First-principles data

| compound | system | theory | Si-Ge WBO (bond to leaving group) | IAO atomic charge at the Si centre [e] | charge of the departing Ge atom in the intrinsic atomic orbital basis [e] | bond order (Wiberg) of the nascent Si–O bond |
|---|---|---|---|---|---|---|
| the first transition state in the aqueous oxidation of the Si-Ge bond of SiH2(OH)-GeH3 (a cluster model of SiGe) by H2O2 with HCl | 3 further explicit waters, etchant at 1 mol/L, its parts already together, multistep oxidation; at this point: Si-O forms and 2 H transfers | ωB97M-V/SMD//B3LYP-D4 | 0.97 | 0.84 | 0.19 | 0.22 |